Computed values

AsGa3N4 (space group P3m1); GFN1-xTB (tight binding); volume per atom 13.4 A^3/atom